formula & space group & case & functional & remark & surface energy [J/m2] \\
\hline
MgMnAu2 & P4/mmm & (110) surface, 9.1 Å film & r2SCAN & - & 1.0 \\
In4GaAs3Sb2 & R3m & (11-20) surface, 4.4 Å film & HSE12+SOC & doubtful: it includes the strain energy of another functional's geometry & 0.4 \\
Ca1 Rb2 Se4 Zn2 & C2/m, #12 & (010) surface plane, 6.2 Å film & LDA & doubtful: it includes the strain energy of another functional's geometry & 0.6 \\
H1 Ni2 & P$\bar{3}$m1, #164 & (10$\bar{1}$1) surface plane, 9.6 Å film & r2SCAN+rVV10 & doubtful: it includes the strain energy of another functional's geometry & 2.0 \\